| Crystal | Case | Method | Remark | Result |
|---|---|---|---|---|
| Cl_i in a-In-Ga-O (In:Ga = 1:5) | charge -1, as a chloride ion, with Cl bonded to In at 2.52 Å, Ga at 2.66 Å | r2SCAN | a learned potential made the glass | highest harmonic wavenumber of the defect's atoms, with the host held 269 cm-1; Bader charge of that Cl -0.68 e |
| chlorine interstitial (Cl_i) in low-density amorphous InGaZnO$_4$, density 5.53 g/cc | charge -1, as a chloride ion, with Cl bonded to Zn at 2.23 Å, Zn at 2.44 Å | r2SCAN | a learned potential made the glass | highest harmonic wavenumber of the defect's atoms, with the host held 274 cm-1; Bader charge of that Cl -0.64 e |
| interstitial O in amorphous In-Ga-Zn oxide (In:Ga:Zn = 3:1:1) | charge -2, as an oxide ion, with O bonded to Ga at 1.96 Å, Zn at 2.23 Å, In at 2.23 Å, In at 2.23 Å | r2SCAN | a learned potential made the glass | highest harmonic wavenumber of the defect's atoms, with the host held 475 cm-1; Bader charge of that O -1.30 e |